Computed values

Q: What does PBE give for O substituting for N in Hf2CN [P4/mmm] (1 in 8)?
A: The density of electronic states g(E) within roughly 0.4 eV on either side of the Fermi level is 0.229 states/eV per atom.

Task: estimate the PBEsol result for a v_N (q = 0) center in Hf5CN4 [No. 87] (30-atom simulation cell).
Answer: density of electronic states g(E) within roughly 0.4 eV on either side of the Fermi level 0.287 states/eV per atom

Q: What does r²SCAN give for a P_S center (next to 3 V) in WVS2Se2 [No. 156] (with 25% phosphorus)?
A: The density of electronic states g(E) within roughly 0.4 eV on either side of the Fermi level is 0.270 states/eV per atom, the electron spin polarization in an energy window around E_F is -15.80 %, the total spin magnetic moment of the cell is 0.963 Bohr magnetons and the highest spin moment of any atom is 0.993 Bohr magnetons.

Q: What does PBEsol give for PbGe7 [No. 156]?
A: The density of electronic states g(E) within roughly 0.4 eV on either side of the Fermi level is 0.143 states/eV per atom.

Q: What does PW91 give for Fe4Pt3Pd [No. 65]?
A: The density of electronic states g(E) within roughly 0.4 eV on either side of the Fermi level is 0.760 states/eV per atom, the electron spin polarization in an energy window around E_F is -44.64 % and the highest spin moment of any atom is 2.976 Bohr magnetons.

Task: estimate the PBEsol result for Y2Al3SnSi [Cm].
Answer: density of electronic states g(E) within roughly 0.4 eV on either side of the Fermi level 0.299 states/eV per atom

Task: estimate the RPBE result for Nb4NiSi [No. 124].
Answer: density of electronic states g(E) within roughly 0.4 eV on either side of the Fermi level 0.854 states/eV per atom

Q: What does GFN1-xTB (tight binding) give for Chevrel-phase Mo6SnS8?
A: The density of electronic states g(E) within roughly 0.4 eV on either side of the Fermi level is 0.602 states/eV per atom.

Q: What does LDA give for InGa2AsSb2 [No. 156]?
A: The density of electronic states g(E) within roughly 0.4 eV on either side of the Fermi level is 0.090 states/eV per atom.

Q: What does WC give for a neutral N vacancy (site 4 of 4) in Ti3Nb2CN4 [Cm] (30-atom cell)?
A: The density of electronic states g(E) within roughly 0.4 eV on either side of the Fermi level is 0.402 states/eV per atom.

Task: estimate the PBE result for a Nb_W center in hexagonal WN [No. 187] (on 1 of 18 sublattice sites).
Answer: density of electronic states g(E) within roughly 0.4 eV on either side of the Fermi level 0.517 states/eV per atom

Task: estimate the LDA result for TaAlB4 [No. 47].
Answer: density of electronic states g(E) within roughly 0.4 eV on either side of the Fermi level 0.201 states/eV per atom